Calculated properties

crystal; symmetry; case; method; mean electron mass [electron masses]
hafnium germanate; P-4m2, #115; at 8 gigapascals; r2SCAN; 0.28